Calculated properties

We ran HSE06 on a substitutional Se impurity at the Br site in NaIBr2 (P6_3/mmc, No. 194) (1-in-16 replacement) and found that its calculated widest gap near the Fermi level is 1.578 eV, its calculated gap between filled and empty levels is 0.000 eV, its net spin moment of the cell is 1 μB and its largest spin moment on one atom is 0.331 μB.
When a neutral vacancy on the Cl sublattice in CdScCsCl6 (P312, No. 149) (27-atom simulation cell) is calculated with HSE06 (remark: doubtful: the cell's symmetry or starting geometry may have kept it from a lower structure), the calculated widest gap near the Fermi level is 4.527 eV, the calculated gap between filled and empty levels is 0.618 eV and the largest spin moment on one atom is 0.614 μB.
We ran r²SCAN on a substitutional Ni impurity at the Se site in 2H β-gallium selenide (1-in-16 replacement) and found that its calculated widest gap near the Fermi level is 0.718 eV and its calculated gap between filled and empty levels is 0.718 eV. In experiments on undoped GaSe (hexagonal, P63/mmc), the band gap is 2.09 eV.
We ran r²SCAN0 on a substitutional Al impurity at the In site in 3R-copper indium oxide (1-in-7 replacement) and found that its calculated widest gap near the Fermi level is 2.812 eV and its calculated gap between filled and empty levels is 2.812 eV.
We ran HSE06 on Hg substituting for Sb in SnSb2Te4 (R-3m) (1 in 8) and found that its calculated widest gap near the Fermi level is 0.611 eV and its calculated gap between filled and empty levels is 0.000 eV.
We ran HSEsol on Al5P2As2Sb (Cm, No. 8) and found that its calculated widest gap near the Fermi level is 0.865 eV and its calculated gap between filled and empty levels is 0.865 eV.
When a substitutional vanadium impurity at the Ge site in Ge2As2Te5 (P-3m1, No. 164) (1-in-8 replacement) is calculated with HISS, the calculated widest gap near the Fermi level is 0.598 eV, the calculated gap between filled and empty levels is 0.598 eV, the net spin moment of the cell is 3 μB and the largest spin moment on one atom is 2.783 μB.
We ran HSE06 on Cd3PbSe2Te2 (Cm, No. 8) and found that its calculated widest gap near the Fermi level is 1.528 eV and its calculated gap between filled and empty levels is 1.528 eV.
When Zn substituting for Li (10-fold site) in Li4OBr2 (I4/mmm) (1 in 36) is calculated with DD-RSH-CAM, the calculated widest gap near the Fermi level is 4.396 eV, the calculated gap between filled and empty levels is 2.171 eV, the net spin moment of the cell is 1 μB and the largest spin moment on one atom is 0.174 μB.
We ran optB86b-vdW on a substitutional Sn impurity at the Al site (site 1 of 2) in Al4AsSb3 (I-42m, No. 121) (1-in-16 replacement) and found that its calculated widest gap near the Fermi level is 0.547 eV and its calculated gap between filled and empty levels is 0.000 eV.
We ran HSE06 on neutral Te on the Se site in PbK2SeTe (P2_1/m, No. 11) (40-atom simulation cell) and found that its calculated widest gap near the Fermi level is 1.627 eV and its calculated gap between filled and empty levels is 1.627 eV.
When Zn substituting for Cd in MgCdHg2Te4 (P-42m) (1 in 4) is calculated with r²SCAN0, the calculated widest gap near the Fermi level is 1.867 eV and the calculated gap between filled and empty levels is 1.867 eV.